1. V2AlC (space group P63/mmc), O trapped at a vacancy of C: r2SCAN+rVV10 on rescaled r2SCAN geometries (remark: not checked against measurements) log10 of the vacancy concentration per host atom required to trap 50% of the O at 100 °C -18.8, log10 of the vacancy concentration per host atom required to trap 50% of the O at 400 °C -10.7, log10 of the vacancy concentration per host atom required to trap 50% of the O at 800 °C -7.0